Computed values

Ba3P2O2Se6 [P-3m1], +0.75% biaxial strain in the (0001) plane; PBEsol; V/N 27.0 Å³ per atom